Within PBEsol, Mg5Pb [R32, #155] (remark: doubtful) is found to have a D(E) averaged from about 0.2 eV below to about 0.2 eV above EF of 0.476 states/eV per atom.